Computed values

Compound, Space group, Case, Method, Result
BeSeTeZn, No. 156, -, PET-MAD-S 1.6 (machine-learned potential), formation energy from the elements -0.61 eV per atom
Hf2Ti3N5, R-3m, +2% biaxial strain in the (0001) plane, LDA, DOS near E_F (about ±0.2 eV) 0.405 states/eV per atom